Simulation summary

With PBE0-D3(BJ) on r²SCAN+rVV10 geometries, we obtain for one N2 molecule in CH2-bridged OSG (SiCOH) with CH2 at 25% of the bridging sites (modeled as Si32C16O48H32) (at one supercell's bottleneck, ringed by 7 Si and 7 O atoms and centred 2.47 Å from the nearest atom of the empty host, with a closest N–O contact of 2.69 Å) (remark: not checked against measurements; the glass is a bond-switching model) a permeation activation energy E_P (maximum along the most favorable pathway through the glass, measured from the free gas) of 0.50 eV and an energy barrier for diffusion along the easiest path through the glass (highest point minus lowest-energy site) of 0.75 eV.

Calculations on solid Nb4Cl16F4 (molecular crystal, space group P-1, 1 formula unit per primitive cell) with r²SCAN+rVV10//rev-vdW-DF2 (remark: the same calculation in rev-vdW-DF2 missed its lab check on differences between like compounds; melting and decomposition are ignored) yield a log10 vapour pressure (Pa) at 25 °C of -1.8, a log10 vapour pressure (Pa) at 75 °C of 0.6, a log10 vapour pressure (Pa) at 125 °C of 2.4 and a temperature at which the vapour pressure of the solid reaches 1 Torr of 391 K.

Calculations on gaseous TaCl5(NCMe) (name: (acetonitrile)pentachlorotantalum) with ωB97M-V//ωB97X-D3(BJ) yield a Ta 5d weight in the excess-electron MO of the relaxed anion of 65 %, a Cl 3p weight in the excess-electron MO of the relaxed anion of 23 %, a C 2p weight in the excess-electron MO of the relaxed anion of 5 %, a proportion of the added electron's orbital lying outside the occupied shells of the free atoms at the optimized anion geometry of 7 % and a √⟨r²⟩ of the excess-electron orbital at the anion's equilibrium structure of 1.9 Å.

Calculations on an inhibitor layer of benzotriazole (bound by benzotriazole + OH* → C6H4N3* + H2O) on a-SiO2 with a surface OH coverage of 4.1 per nm² (1.45 nm² supercell, coverage of 0.7 molecules/nm²) with r²SCAN+rVV10 (remark: one patch of a glass that a learned potential made; the slab has a lower form) yield a van der Waals surface coverage of 0.28, a widest opening diameter of 9.5 Å and a ⟨z_top⟩ of the adsorbed molecules relative to the surface of 1.8 Å.

Calculations on the gas-phase dissociative ionization e⁻ + La(SMe)3 → La(SMe)2⁺ + SMe + 2 e⁻ with ωB97M-V//ωB97X-D3(BJ) (remark: not checked against measurements) yield a minimum energy thermochemically required for the reaction at 0 K of 9.07 eV.

Calculations on the band of the O-H stretch of weakly hydrogen-bonded OH bonded to three Mg (3 modes per cell) at the reacting site after the step O-H* + HfCl4 → O-HfCl3* + HCl on hydroxylated MgO(111), with 13.1 bridging OH per nm² (lateral cell size 0.9 nm²) with GGA-PBEsol (remark: such values missed their lab check in r2SCAN+rVV10; the product may have lower forms) yield a mean harmonic wavenumber weighted by IR intensity of 3550 1/cm.

With rev-vdW-DF2//r²SCAN+rVV10, we obtain for the reaction [C3H8N]* + HfCl4 → Cl* + [C3H8N]HfCl3* at a full inhibitor layer of trimethylamine (bound by NMe3 → C3H8N* + ½ H2; 3.4 per nm²) on clean W(110) surface (lateral cell area: 1.48 nm²) (remark: not checked against measurements; includes a rearrangement of the surface; the top may be a constrained point on the way into the layer) an E_TS relative to the separated reactants of 0.23 eV and a ΔE‡ (from the adsorbed state) of 0.65 eV.

Calculations on the aqueous equilibrium [Ge(OH)6]²⁻ + H4SiO4 ⇌ [Ge(H2SiO4)(OH)4]²⁻ + 2 H2O (ligand, in any protonation state: silicate) with DLPNO-CCSD(T)/CBS//B3LYP-D4 plus ωB97M-V/SMD solvation with no outer waters (remark: not checked against measurements, and ωB97M-V/SMD's mean absolute error on binding constants is 8.1 log units) yield a decimal logarithm of the equilibrium constant K at 25 °C of 9.2.

Calculations on the reaction Ir(Me-amd)* → Ir* + Me-amd* on Al/Ir-terminated IrAl(110) (Me-amd: N,N'-dimethylacetamidinate) with optB88-vdW//rev-vdW-DF2 (remark: the same calculation in rev-vdW-DF2 missed its lab check) yield a barrier height from the adsorbed reactant to the transition state of 0.45 eV.

Calculations on a bilayer of WSSe (Se-W-S from the bottom) on WSSe (S-W-Se from the bottom) sliding from AbA BaB to AbA CbC stacking (stacking notation starts at the bottom, capitals mark anions) with optB86b-vdW (remark: not checked against measurements; sensitive to the choice of valence shells) yield an interlayer adhesion energy in AbA BaB stacking of 25.50 meV/Å^2, an activation barrier E_a for lateral sliding from the AbA BaB stacking order of 30.73 meV per unit cell, an interlayer slip barrier per unit area from the AbA BaB-stacked structure of 3.398 meV/Å^2, a sliding barrier height (initial stacking AbA CbC) of 1.65 meV per unit cell and a max. interlayer shear stress (initial stacking AbA BaB) of 677 MPa.

With r²SCAN+rVV10//rev-vdW-DF2, we obtain for the reaction NH* → H* + N* on Al/Ni-terminated NiAl(110) precovered with 10.7 O per nm² (simulation cell of 0.94 nm² in the surface plane) (remark: the same calculation in rev-vdW-DF2 missed its lab check on clean surfaces' barriers; the surface itself rearranges) an E_TS − E(separately adsorbed products) of 1.38 eV and a ΔE_a,app (covered − clean), with gas-phase reference states of -0.50 eV.

With one-shot HSE06 on r²SCAN+rVV10 orbitals and geometries, we obtain for a free-standing wurtzite (P6_3mc) ZnO(0001) slab with 6 cation layers (2×2 supercell, 2 Cl⁻ adsorbed on the positive surface and as many H⁺ on the negative surface per 36 Å² cell) (remark: not checked against measurements; sensitive to the arrangement of H; the k-mesh can miss a band edge) an electron affinity from the bulk CBM at the positive polar surface of 5.76 eV and a depth of the bulk conduction band minimum below the vacuum level of the negative polar face of 3.33 eV.

Calculations on a free-standing 1.84 nm thick (110) film of CuAl2 (space group I4/mcm) (17 atomic layers, both faces Al-terminated and cut 1.35 Å above the next Al layer) with RPBE on rescaled r²SCAN geometries yield an electronic density of states at the Fermi energy, N(E_F) of 0.394 states/(eV atom).

Calculations on a C atom (in C3H7O2; bonded to 2 H and 2 C) of reacted EtCOOH (turned into C3H7O2 (with H from the slab, on Si)) on dimerized (100) surface of Si0.5Ge0.5 with (2×1) periodicity and one hydrogen atom adsorbed on each dimer atom (adsorbed at a surface density of 0.82 × 10¹⁴ per cm²) with PBEsol ΔSCF on r²SCAN+rVV10 geometries (remark: one random arrangement of the alloy; other products may be lower) yield a binding energy E_b of the carbon 1s level with respect to the vacuum level of the surface without adsorbates (calibrated to one measured line) of 289.90 eV.

Calculations on the gas-phase reaction InH2F → InH + HF with transition-state theory on r²SCAN-D4//PBE0-D3(BJ) (remark: not checked against measurements) yield a decadic logarithm of k∞ in s⁻¹ at a temperature of 200 °C of -4.6, a decadic logarithm of k∞ in s⁻¹ at a temperature of 300 °C of -1.4 and a decadic logarithm of k∞ in s⁻¹ at a temperature of 400 °C of 0.8.

Calculations on the reaction O-H* + Hf(NMe2)4 → O-Hf(NMe2)3* + HNMe2 (Hf(NMe2)4 = tetrakis(dimethylamido)hafnium) at a full inhibitor layer of bis(dimethylamino)dimethylsilane (bound by SiMe2(NMe2)2 + H* → SiC4H12N* + C2H7N; 1.4 per nm²) on native copper oxide modeled as Cu2O(100) with 5.6 bridging OH nm⁻² (lateral cell area: 1.43 nm²) with optB88-vdW//r²SCAN+rVV10 (remark: not checked against measurements; an unconfirmed saddle) yield an E_TS relative to the separated reactants of -0.55 eV and a ΔE‡ (from the adsorbed state) of 0.58 eV.